First-principles data

## Hg3SSe2 (Cc), In substituting for Hg (site 3 of 3), 1 in 18
PET-OMat-S (machine-learned potential) results
substitution energy: -1.00 eV

## Sb6 Sc1 Y5 (C2/m, No. 12), substitutional Sn on the Sb site (site 2 of 2), 1 in every 18 substituted
BEEF-vdW results
remark: doubtful: it includes the strain energy of another functional's geometry
substitution energy: 1.28 eV